{"formula": "unimolecular gas-phase decomposition of PH(NH₂) to PH + NH₂", "xc": "r²SCAN-D4//ωB97X-D3(BJ)", "remark": "not checked against measurements; a structure keeps a stray imaginary mode", "bond dissociation energy at 0 K [eV]": 3.18}
{"formula": "the gas-phase dissociation InCl3(PMe3) → InCl2(PMe3) + Cl", "xc": "PBE0-D3(BJ)//ωB97X-D3(BJ)", "remark": "not checked against measurements", "bond dissociation energy at 0 K [eV]": 3.99}
{"formula": "gas-phase dissociation MoCp(CO)2 → Mo(CO)2 + Cp", "xc": "B2GP-PLYP-D3(BJ)//ωB97X-D3(BJ)", "remark": "not checked against measurements; a ground state's spin is unsure", "bond dissociation energy at 0 K [eV]": 4.62}
{"formula": "unimolecular decomposition of AsHF(g) to AsF(g) and H(g)", "xc": "r²SCAN-D4//ωB97X-D3(BJ)", "remark": "not checked against measurements", "bond dissociation energy at 0 K [eV]": 2.78}
{"formula": "gas-phase dissociation Rh(EtCp) → Rh + EtCp", "xc": "B2GP-PLYP-D3(BJ)//ωB97X-D3(BJ)", "remark": "not checked against measurements; a ground state's spin is unsure; an atom's spin-orbit lowering may be too small", "bond dissociation energy at 0 K [eV]": 3.18}
{"formula": "the gas-phase dissociation NbF2Cl2 → NbFCl2 + F", "xc": "PBE0-D3(BJ)//ωB97X-D3(BJ)", "remark": "not checked against measurements", "bond dissociation energy at 0 K [eV]": 5.47}
{"formula": "unimolecular decomposition of TiH₂(g) to TiH(g) and H(g)", "xc": "CCSD(T)//ωB97X-D3(BJ)", "remark": "not checked against measurements", "bond dissociation energy at 0 K [eV]": 2.79}
{"formula": "unimolecular decomposition of VOBr₃(g) to VOBr₂(g) and Br(g)", "xc": "PBE0-D3(BJ)//ωB97X-D3(BJ)", "remark": "not checked against measurements", "bond dissociation energy at 0 K [eV]": 2.61}
{"formula": "the gas-phase dissociation LaCl2(NHMe) → LaCl(NHMe) + Cl", "xc": "PBE0-D3(BJ)//ωB97X-D3(BJ)", "remark": "not checked against measurements", "bond dissociation energy at 0 K [eV]": 5.34}
{"formula": "the gas-phase dissociation GaCl3(NH3) → GaCl3 + NH3", "xc": "ωB97M-V//ωB97X-D3(BJ)", "remark": "not checked against measurements", "bond dissociation energy at 0 K [eV]": 1.29}
{"formula": "gas-phase dissociation InF3(NHMe2) → InF2(NHMe2) + F", "xc": "PBE0-D3(BJ)//ωB97X-D3(BJ)", "remark": "not checked against measurements", "bond dissociation energy at 0 K [eV]": 4.67}
{"formula": "gas-phase dissociation Si(nPr)Cl3 → Si(nPr)Cl2 + Cl", "xc": "B2GP-PLYP-D3(BJ)//ωB97X-D3(BJ)", "remark": "not checked against measurements", "bond dissociation energy at 0 K [eV]": 4.73}